Calculated properties

Task: estimate the r²SCAN result for trigonal CoNi$_{4}$Al$_{5}$ (P3m1) (under an applied pressure of 2 GPa).
Answer: total magnetic moment per atom 0.20 Bohr magnetons per atom

Task: estimate the GGA-PBEsol result for tetragonal CrV$_{2}$NbN$_{4}$ (I-4m2) (remark: doubtful).
Answer: density of states within about 0.2 eV of the Fermi energy 0.705 states/eV per atom, spin polarization near E$_{F}$ -12.98 % and maximum spin magnetic moment on a single atom 2.132 Bohr magnetons

Q: What does optPBE-vdW give for cubic BaFeO3 (Pm-3m) (-2.4% uniaxial strain along [111])?
A: The density of states within about 0.2 eV of the Fermi energy is 0.249 states/eV per atom, the spin polarization near E$_{F}$ is -23.62 %, the maximum spin magnetic moment on a single atom is 2.829 Bohr magnetons, the strain energy is 6.352 meV per atom and the uniaxial tensile stress (negative in compression) is -6.723 GPa.

Q: What does HSE06+BSE give for triclinic C$_{8}$H$_{14}$O$_{4}$ (P1) (under an applied pressure of 1.5 GPa)?
A: The ground-state direct-exciton binding energy is 3.862 eV, the photon energy of the first optically allowed exciton resonance is 5.931 eV and the n$_{BSE}$(589 nm) is 1.692.

Task: estimate the HSE result for monoclinic Ag$_{2}$Cd$_{2}$InGa (Pm) (+3.6% (001) biaxial strain, out-of-plane dimension fixed) (remark: doubtful: it relaxed to a cell whose proportions differ from the given one's by over 8%).
Answer: density of states within about 0.2 eV of the Fermi energy 0.307 states/eV per atom, strain energy 19.06 meV per atom and mean in-plane stress σ$_{∥}$ (positive = tensile) 3.724 GPa

Q: What does CHGNet 0.3.0 (machine-learned potential) give for scheelite-type zirconium(IV) silicate (+1.5% (110) biaxial strain, out-of-plane dimension fixed)?
A: The strain energy is 6.777 meV per atom and the mean in-plane stress σ$_{∥}$ (positive = tensile) is 6.612 GPa.

Q: What does DFT-LDA give for a sheet of PbFI (uniaxially strained in-plane by -1%, normal to a shortest lattice vector)?
A: The minimum optical phonon frequency ω$_{min}$ at the Γ point (imaginary modes negative) is 42.28 cm-1.

Q: What does DFT-LDA give for tetragonal K$_{2}$Ca$_{2}$SbBi (P4mm) (remark: without LO-TO splitting)?
A: The highest-frequency Γ mode without LO–TO splitting is 206 cm-1.

Task: estimate the HSE result for orthorhombic ordered Sr$_{2}$Al$_{2.5}$Ga$_{0.5}$ (Amm2).
Answer: V/N 30.1 Å³ per atom

Task: estimate the BLYP result for Cu2HgSnTe4 (Ama2).
Answer: E − E(I-42m ordering) 11.13 meV per atom

Task: estimate the vdW-DF3-opt1 result for La4Ni4Ge2AsP (Imm2) (+2.4% uniaxial strain along [010]).
Answer: density of states within about 0.4 eV of the Fermi energy 0.743 states/eV per atom

Task: estimate the GGA-PBEsol result for tetragonal TaPd$_{5}$Si (P4/mmm).
Answer: bulk modulus B$_{0}$ 211 GPa

Task: estimate the DFT-LDA result for RuPdSi (P4/nmm).
Answer: density of states within about 0.2 eV of the Fermi energy 0.989 states/eV per atom

Task: estimate the HSE result for Ca2ScAsO6 (Fm-3m).
Answer: formation energy -2.71 eV per atom

Q: What does GGA-PBEsol give for cubic Nb$_{7}$Ni (Im-3m)?
A: The Hill-averaged Poisson ratio is 0.347, the longitudinal acoustic velocity (polycrystalline average) is 5.534 km/s, the shear sound speed (polycrystalline) is 2.677 km/s and the elastic-constant Debye temperature T$_{D}$ is 351.1 K.

Task: estimate the HSE12 result for rhombohedral CuMn$_{2}$NbO$_{6}$ (R3).
Answer: total magnetic moment per atom 0.20 Bohr magnetons per atom

Q: What does HSE give for rhombohedral Sr$_{2}$PdAl (R3m) (remark: without LO-TO splitting)?
A: The highest-frequency Γ mode without LO–TO splitting is 262 cm-1.

Task: estimate the HSE result for a sheet of ScSbSe$_{3}$ (both in-plane lattice constants changed by -0.8%) (remark: doubtful).
Answer: VBM depth below vacuum 6.57 eV

Q: What does r²SCAN give for hexagonal Ca$_{5}$Ir$_{3}$S$_{12}$ (P-62m) (uniaxial [1-100] strain of +1.6%)?
A: The V/N is 20.4 Å³ per atom.

Task: estimate the GGA-PBEsol result for tetragonal Y$_{2}$MnPt$_{4}$As$_{3}$ (P-4m2) (keeping the Y$_{2}$MnNi$_{4}$As$_{3}$ lattice).
Answer: density of states within about 0.2 eV of the Fermi energy 0.498 states/eV per atom, spin polarization near E$_{F}$ 20.59 % and maximum spin magnetic moment on a single atom 2.768 Bohr magnetons

Task: estimate the PET-OMat-S (machine-learned potential) result for Ba₂SrCdTe₄ (P2/m).
Answer: bulk modulus B$_{0}$ 30 GPa

Task: estimate the r²SCAN result for monoclinic MoMnBr$_{5}$ (C2/c).
Answer: ⟨d⟩ from the Br site to its 2 NNs 2.568 Å

Q: What does GGA-PBEsol give for Ag2AlGaSTe3 (P1)?
A: The formation energy is -0.33 eV per atom.

Q: What does GGA-PBE give for cubic Cr$_{2}$Ni$_{21}$B$_{6}$ (Fm-3m)?
A: The lattice parameter along the a axis is 10.44 Å.

Task: estimate the SCAN0 result for orthorhombic SrCuCrS$_{3}$ (Cmcm) (FM configuration).
Answer: maximum spin magnetic moment on a single atom 3.073 Bohr magnetons

Q: What does GGA-PBEsol give for tetragonal MnAu$_{4}$Mg$_{3}$ (I4/mmm) (+1.5% (001) biaxial strain)?
A: The total magnetic moment per atom is 0.50 Bohr magnetons per atom.

Q: What does PET-OMat-S (machine-learned potential) give for monoclinic CoAg$_{2}$Sn$_{4}$ (C2/m) (keeping the PdAg$_{2}$Sn$_{4}$ lattice)?
A: The Voigt–Reuss–Hill shear modulus is 21.67 GPa, the E$_{VRH}$ is 56.21 GPa, the Hill-averaged Poisson ratio is 0.297, the longitudinal acoustic velocity (polycrystalline average) is 3.129 km/s, the shear sound speed (polycrystalline) is 1.683 km/s and the elastic-constant Debye temperature T$_{D}$ is 196.0 K.

Q: What does PBEsol+DMFT give for tetragonal Mn$_{7}$Pd$_{9}$ (I4/mmm)?
A: The max. long-lived d moment (PM state) is 4.029 Bohr magnetons and the max. instantaneous d moment is 4.108 Bohr magnetons.

Task: estimate the HSE result for orthorhombic Sc$_{6}$Zn$_{4}$CdSi (Cmmm).
Answer: density of states within about 0.4 eV of the Fermi energy 0.490 states/eV per atom

Q: What does GGA-PBEsol give for hexagonal Sc$_{3}$Ir$_{2}$Hg$_{3}$ (P-62m) (keeping the Sc$_{3}$Ir$_{2}$Ag$_{3}$ lattice)?
A: The density of states within about 0.2 eV of the Fermi energy is 0.685 states/eV per atom, the Voigt–Reuss–Hill shear modulus is 50.71 GPa, the E$_{VRH}$ is 136.8 GPa, the elastic tensor component C$_{11}$ is 236.8 GPa, the elastic tensor component C$_{12}$ is 125.8 GPa and the elastic tensor component C$_{13}$ is 122.8 GPa.

Task: estimate the r2SCAN+D3(BJ) result for monoclinic benchrotrene (P2$_{1}$/m) (under an applied pressure of 1 GPa).
Answer: electron effective mass 2.42 m_0

Q: What does revTPSS give for cubic Ba$_{2}$TiTaO$_{6}$ (Fm-3m) (under an applied pressure of 4.5 GPa)?
A: The V/N is 13.0 Å³ per atom.